Simulation summary

## HgCePd (#189)
PET-OMat-S (machine-learned potential) results
formation energy: -0.6 eV per atom